Crystal  Symmetry  Method  Result
Mg₂HgZnSe₄  R3m  PBEsol  C13 36.26 GPa; C33 88.27 GPa; C44 13.80 GPa; Poisson's ratio (Voigt–Reuss–Hill average) 0.356; vL (polycrystal) 3.817 km s⁻¹; polycrystalline transverse sound velocity 1.805 km s⁻¹
FePd₃Ni₄  I4/mmm  PBEsol  C13 175.7 GPa; C33 278.0 GPa; C44 125.0 GPa; largest local spin magnetic moment μ_spin 3.015 μ_B; Poisson's ratio (Voigt–Reuss–Hill average) 0.311; vL (polycrystal) 5.678 km s⁻¹
Al₄NPAs₂  P4̄m2  PBEsol  C13 70.71 GPa; C33 113.2 GPa; C44 56.84 GPa; Poisson's ratio (Voigt–Reuss–Hill average) 0.283; hardness (Vickers, empirical estimate) 7.119 GPa; vL (polycrystal) 6.738 km s⁻¹
Mg5HgS4Te2  P3m1  PBEsol  C13 35.10 GPa; C33 72.83 GPa; C44 10.85 GPa; Poisson's ratio (Voigt–Reuss–Hill average) 0.368; vL (polycrystal) 4.243 km s⁻¹; polycrystalline transverse sound velocity 1.937 km s⁻¹
MgAg₂ZrSe₄  I4̄  HSE06  C13 41.45 GPa; C33 55.77 GPa; C44 13.51 GPa; Poisson's ratio (Voigt–Reuss–Hill average) 0.393; vL (polycrystal) 3.514 km s⁻¹; polycrystalline transverse sound velocity 1.477 km s⁻¹
Fe₉Al₂Pt  P3̄m1  PBEsol  C13 69.80 GPa; C33 332.3 GPa; C44 49.99 GPa; largest local spin magnetic moment μ_spin 2.279 μ_B; Poisson's ratio (Voigt–Reuss–Hill average) 0.344; vL (polycrystal) 5.151 km s⁻¹
Zn3STe2  P3m1  GAM  C13 20.12 GPa; C33 86.15 GPa; C44 19.44 GPa; Poisson's ratio (Voigt–Reuss–Hill average) 0.277; vL (polycrystal) 3.764 km s⁻¹; polycrystalline transverse sound velocity 2.090 km s⁻¹
Ti₂InN  R3̄m  r2SCAN  C13 107.2 GPa; C33 258.9 GPa; C44 79.16 GPa; Poisson's ratio (Voigt–Reuss–Hill average) 0.260; vL (polycrystal) 6.276 km s⁻¹; polycrystalline transverse sound velocity 3.576 km s⁻¹
Ca₂Co₃Cd  R3̄m  r2SCAN+rVV10  C13 39.08 GPa; C33 117.4 GPa; C44 22.81 GPa; largest local spin magnetic moment μ_spin 1.651 μ_B; atomic orbital magnetic moment (most magnetic element) 0.089 μ_B; Poisson's ratio (Voigt–Reuss–Hill average) 0.307
BaSrLi₂S₂F₂  P4mm  vdW-DF2  C13 31.43 GPa; C33 66.84 GPa; C44 27.68 GPa; Poisson's ratio (Voigt–Reuss–Hill average) 0.258; vL (polycrystal) 4.799 km s⁻¹; polycrystalline transverse sound velocity 2.742 km s⁻¹
RuCoSi  P4/nmm  PBEsol  C13 178.9 GPa; C33 461.7 GPa; C44 95.29 GPa; largest local spin magnetic moment μ_spin 0.274 μ_B; Poisson's ratio (Voigt–Reuss–Hill average) 0.326; vL (polycrystal) 6.629 km s⁻¹
MoCo7  P-6m2  LDA  C13 168.1 GPa; C33 538.7 GPa; C44 123.1 GPa; largest local spin magnetic moment μ_spin 1.433 μ_B; MAE per atom (> 0 for easy axis) -0.001 meV/atom; K_MCA (> 0 for an easy axis) -0.016 MJ/m³
Al₆Ge₅  R3̄c  r2SCAN  C13 35.12 GPa; C33 178.0 GPa; C44 42.78 GPa; Poisson's ratio (Voigt–Reuss–Hill average) 0.227; vL (polycrystal) 5.991 km s⁻¹; polycrystalline transverse sound velocity 3.560 km s⁻¹
GaAl4As2Sb3  I-4m2  PBEsol  C13 44.50 GPa; C33 88.46 GPa; C44 40.23 GPa; Poisson's ratio (Voigt–Reuss–Hill average) 0.271; hardness (Vickers, empirical estimate) 4.845 GPa; vL (polycrystal) 4.859 km s⁻¹
Ti₂BiAs  R3̄m  HSE06  C13 76.51 GPa; C33 167.9 GPa; C44 75.06 GPa; Poisson's ratio (Voigt–Reuss–Hill average) 0.281; vL (polycrystal) 4.704 km s⁻¹; polycrystalline transverse sound velocity 2.596 km s⁻¹
URuSn₅  P4/mmm  PBEsol  C13 64.34 GPa; C33 161.8 GPa; C44 40.87 GPa; largest local spin magnetic moment μ_spin 2.135 μ_B; Poisson's ratio (Voigt–Reuss–Hill average) 0.293; vL (polycrystal) 3.977 km s⁻¹